{"formula": "ZnO (zinc(II) oxide)", "case": "zinc monovacancy next to oxygen-site sulfur, charge 0, atom: Zn with 3 O at 1.97 to 1.98 Å and 1 S at 2.36 Å, 2.0 Å from the defect", "xc": "r²SCAN", "ground-state Bader charge of Zn [e]": 1.16, "shift in the QTAIM atomic charge of Zn from its value in the defect-free crystal [e]": -0.11}